First-principles data

gas-phase reaction ZrI2 → ZrI + I
functional: PBE0-D3(BJ)
remark: a ground state's spin is unsure
Zr-I distance to the leaving ligand in the reactant: 2.711 Å
total Wiberg-Mayer bond order to the leaving ligand: 1.03
relaxed force constant of the bond that breaks: 148 N/m
Bader charge on the leaving ligand in the reactant: -0.62 e
electronic dissociation energy to unrelaxed fragments: 398 kJ/mol

gas-phase reaction ZrCl3I → ZrCl3 + I
functional: PBE0-D3(BJ)
Zr-I distance to the leaving ligand in the reactant: 2.686 Å
total Wiberg-Mayer bond order to the leaving ligand: 1.15
relaxed force constant of the bond that breaks: 173 N/m
Bader charge on the leaving ligand in the reactant: -0.50 e
electronic dissociation energy to unrelaxed fragments: 383 kJ/mol